Simulation summary

DFT (PBE) predicts that a film, in (110) orientation, of NiRuSi₂ (~8 Å thick, outermost Ru replaced by V) has a density of states within about 0.2 eV of the Fermi energy of 0.446 states/eV per atom, a DOS spin polarization near EF of 3.77 % and a highest spin magnetic moment among all atomic sites of 1.823 μB.
DFT (PBE) predicts that L1₀-ordered AgAu has a unit-cell edge length a of 2.927 angstrom, a lattice parameter c of 4.191 angstrom, a density ρ of 14.10 g/cm³, an average nearest-neighbor distance of 2.927 angstrom and a shortest interatomic contact of 2.927 angstrom.
r2SCAN meta-GGA predicts that In₂AlCu₃O₆ (C2/m) has an ω_max(Γ) of the simulation cell of 707.2 cm⁻¹ and an enthalpy of mixing ΔH_mix from the R3̄m end members CuInO₂ and CuAlO₂ of 31.82 meV atom⁻¹.
DFT-LDA gives a 2D sheet of SnZrS₄ (P2/m) (number of layers: 2) a VBM depth below vacuum of 6.70 eV.
DFT (PBE) predicts that a (112̄0)-oriented surface of AlGaScN₃ (P3m1) (9.7 Å thin film) has a conduction band minimum below the vacuum level of 2.60 eV.
HSE06@PBE predicts that a 2D sheet of MoSeTe (P6₃mc) (1 monolayer) has a calculated band gap Eg of 1.84 eV.
DFT (PBE) predicts that RbO₃Cl (R3m) has a ⟨ε∞⟩ of 2.296, a direction-averaged n(0) of 1.515 and a birefringence (ne − no) of -0.119. In experiments on RbO3Cl (R3m), the refractive index is 1.484 (at 589 nm, along c).
r2SCAN+SOC predicts that a (010)-oriented surface of Nb₂TiN₃ (Cmcm) (15.3 Å thin film) has a density of states within about 0.2 eV of the Fermi energy of 0.405 states/eV per atom.
DFT (PBEsol) gives Pd₃LiPt₆ (Pm) a density ρ of 17.10 g/cm³, an average nearest-neighbor distance of 2.693 angstrom, a unit-cell edge length a of 4.702 angstrom, a cell parameter along the b axis of 2.734 angstrom, a lattice parameter c of 11.42 angstrom and a lattice angle β of the conventional cell of 98.14 deg.
PBE+D3(BJ) predicts that a (112̄0)-oriented surface of Al₂Ga₂C₃ (R3̄m) (5.0 Å thin film) (remark: doubtful: it includes the strain energy of another functional's geometry) has a surface energy of 2.01 J/m2.
PET-MAD-S 1.6 (machine-learned potential) predicts that a (101̄0)-oriented surface of wurtzite indium phosphide (7.3 Å thin film) has a surface energy of 0.61 J/m2. When InP (F-43m) is measured, the surface energy is 0.86 J/m² (single crystal, (110) face, indentation bend fracture).
PW91 gives the (010) surface of WRuO4 (Cmmm) (13.7 Å film) a work function of 5.14 eV.
DFT (PBE) predicts that pyrite-type platinum dibismuthide (Pa3̄) has a density of states within about 0.4 eV of the Fermi energy of 0.408 states/eV per atom.
BLYP predicts that ordered Ta₀.₅Nb₀.₅C (P4/mmm) has a B0 of 287 GPa.
DFT (PBE) predicts that a (100)-oriented surface of Ni₄ReMo (C2/m) (3.8 Å thin film) has a density of states within about 0.2 eV of the Fermi energy of 2.167 states/eV per atom.
DFT (PBE) gives SnZrSi₂O₈ (P1) an average distance between Zr and its 4 nearest neighbours of 1.965 angstrom.